CaScNi2Ga (space group No. 44); DFT-r2SCAN; spectral reflectance R(λ) at 450 nm: 53 %; spectral reflectance R(λ) at 550 nm: 51 %; spectral reflectance R(λ) at 633 nm: 57 %; spectral reflectance R(λ) at 650 nm: 57 %
ScPTe (space group No. 25); r2SCAN+rVV10; spectral reflectance R(λ) at 450 nm: 41 %; spectral reflectance R(λ) at 550 nm: 39 %; spectral reflectance R(λ) at 633 nm: 41 %; spectral reflectance R(λ) at 650 nm: 41 %
RhAuGe2 (space group No. 166); DFT-r2SCAN; spectral reflectance R(λ) at 450 nm: 49 %; spectral reflectance R(λ) at 550 nm: 47 %; spectral reflectance R(λ) at 633 nm: 48 %; spectral reflectance R(λ) at 650 nm: 47 %
Ta5Mn4Ru (space group No. 123); DFT-r2SCAN; spectral reflectance R(λ) at 450 nm: 58 %; spectral reflectance R(λ) at 550 nm: 58 %; spectral reflectance R(λ) at 633 nm: 57 %; spectral reflectance R(λ) at 650 nm: 57 %
Pd5Ag5Au2 (space group C2/m); DFT-r2SCAN; spectral reflectance R(λ) at 450 nm: 52 %; spectral reflectance R(λ) at 550 nm: 57 %; spectral reflectance R(λ) at 633 nm: 60 %; spectral reflectance R(λ) at 650 nm: 61 %
cementite-type Pd3P; DFT-r2SCAN; spectral reflectance R(λ) at 450 nm: 45 %; spectral reflectance R(λ) at 550 nm: 52 %; spectral reflectance R(λ) at 633 nm: 57 %; spectral reflectance R(λ) at 650 nm: 57 %
Cr5Ir (space group P4/mmm); DFT-r2SCAN; spectral reflectance R(λ) at 450 nm: 56 %; spectral reflectance R(λ) at 550 nm: 56 %; spectral reflectance R(λ) at 633 nm: 56 %; spectral reflectance R(λ) at 650 nm: 56 %
Cu3AuGe (space group Cmcm); DFT-r2SCAN; spectral reflectance R(λ) at 450 nm: 53 %; spectral reflectance R(λ) at 550 nm: 60 %; spectral reflectance R(λ) at 633 nm: 71 %; spectral reflectance R(λ) at 650 nm: 73 %
Sc6Sn2P (space group No. 189); DFT-r2SCAN; spectral reflectance R(λ) at 450 nm: 41 %; spectral reflectance R(λ) at 550 nm: 46 %; spectral reflectance R(λ) at 633 nm: 49 %; spectral reflectance R(λ) at 650 nm: 49 %
BaCa4Ag5 (space group P4/mmm); DFT-r2SCAN; spectral reflectance R(λ) at 450 nm: 50 %; spectral reflectance R(λ) at 550 nm: 55 %; spectral reflectance R(λ) at 633 nm: 56 %; spectral reflectance R(λ) at 650 nm: 56 %
Zr3Cu4Ga2 (space group No. 12); DFT-r2SCAN; spectral reflectance R(λ) at 450 nm: 44 %; spectral reflectance R(λ) at 550 nm: 47 %; spectral reflectance R(λ) at 633 nm: 52 %; spectral reflectance R(λ) at 650 nm: 53 %
Y5Ir4Zn (space group No. 123); DFT-r2SCAN; spectral reflectance R(λ) at 450 nm: 34 %; spectral reflectance R(λ) at 550 nm: 50 %; spectral reflectance R(λ) at 633 nm: 65 %; spectral reflectance R(λ) at 650 nm: 67 %